Simulation summary

Compound; Symmetry; Theory; Result
K2HgMnCl6; P-1; r2SCAN+U+rVV10; "K 3p orbital occupancy per atom 6.0; occupied K 3p band center relative to the valence band maximum -12.53 eV; Hg 5d orbital occupancy per atom 10; occupied Hg 5d band center relative to the valence band maximum -6.11 eV; Mn 3d orbital occupancy per atom 5.2; occupied Mn 3d band center relative to the valence band maximum -3.19 eV"
YMg2Zn10; No. 69; r²SCAN; "average partial charge on yttrium by Bader partitioning 1.59 e; average partial charge on magnesium by Bader partitioning 1.50 e; average partial charge on zinc by Bader partitioning -0.46 e"
YCu3Ga4; No. 123; r²SCAN; ρλ figure of merit along the worst transport axis 21.1 ×10⁻¹⁶ Ω m²
MgVF5; No. 14; r2SCAN+U; "energy above the ground-state hull 44 meV/atom; ρ 3.34 g/cm3"